DFT results

When tetragonal In₂SSe₂ (I4₁md) is calculated with GGA-PBEsol, the bulk modulus B is 18 GPa.

We ran MACE-MPA-0 (machine-learned potential) on monoclinic Pb₂Cs₂STe₂ (C2/m) (remark: doubtful: it relaxed to a cell whose proportions differ from the given one's by over 8%) and found that its bulk modulus B is 13 GPa.

When Ra2YAsO6 (Fm-3m) is calculated with GGA-PBEsol, the bulk modulus B is 146 GPa.

When tetragonal Pt₄Ti₄GeSi₃ (I4̄2m) is calculated with GGA-PBEsol, the bulk modulus B is 176 GPa.

When tetragonal BeCN₂ (I4̄m2) is calculated with DFT-LDA, the bulk modulus B is 132 GPa.

When monoclinic Mg₂PbSnSeTe₃ (Pm) is calculated with GGA-PBEsol, the bulk modulus B is 35 GPa.

When tetragonal Al₄Ru₅Mo (P4/mmm) is calculated with GGA-PBEsol, the bulk modulus B is 233 GPa.

When hexagonal Zn₅Pd (P6̄2m) is calculated with SevenNet-0 (machine-learned potential) (remark: doubtful: it relaxed to a cell whose proportions differ from the given one's by over 8%), the bulk modulus B is 87 GPa.

When orthorhombic Na₂CsP (Pmmn) is calculated with PBEsol+D3(BJ), the bulk modulus B is 20 GPa.

When CaLa2Zn (P4/mmm) is calculated with HSE, the bulk modulus B is 28 GPa.

We ran PET-OMat-S (machine-learned potential) on Na2TlBiI4Br2 (P1) and found that its bulk modulus B is 12 GPa.

When Ca3Y2ScPt6 (C2) is calculated with SevenNet-l3i5 (machine-learned potential), the bulk modulus B is 91 GPa.

We ran MACE-MPA-0+D3(BJ) (machine-learned potential) on cubic ZnSrBaSeO₆ (F4̄3m) and found that its bulk modulus B is 132 GPa.

We ran HSE on Ta2Mo3 (R-3m) and found that its bulk modulus B is 256 GPa.

We ran GGA-PBEsol on tetragonal ZnAg₂Ti (I4/mmm) and found that its bulk modulus B is 129 GPa.

When rhombohedral InNi₂Fe₂ (R3̄m) is calculated with SevenNet-0 (machine-learned potential), the bulk modulus B is 140 GPa.

We ran PET-MAD-S 1.6 (machine-learned potential) on orthorhombic InAl₂Ca₂ (Immm) and found that its bulk modulus B is 43 GPa.

When rhombohedral AlMo₃Zr₃Ta (R3) is calculated with PET-OMAD-S (machine-learned potential), the bulk modulus B is 149 GPa.

We ran MACE-MPA-0 (machine-learned potential) on Mg4BeSe2Te3 (Imm2) and found that its bulk modulus B is 49 GPa.

When monoclinic ThAgLiCs₂O₄ (Cm) is calculated with MACE-MPA-0 (machine-learned potential), the bulk modulus B is 37 GPa.

We ran PET-OMAD-S (machine-learned potential) on chalcopyrite CdSiAs₂ (I4̄2d) and found that its bulk modulus B is 65 GPa.

We ran PET-MAD-S 1.6+D3(BJ) (machine-learned potential) on SrCdF4 (I41/a) (remark: doubtful) and found that its bulk modulus B is 90 GPa.

When hexagonal Sn₂PbFe₃ (P6/mmm) is calculated with MACE-MPA-0 (machine-learned potential) (remark: not the ground state), the bulk modulus B is 102 GPa.

We ran GGA-PBEsol on SbTeSe4 (P2/m) and found that its bulk modulus B is 45 GPa.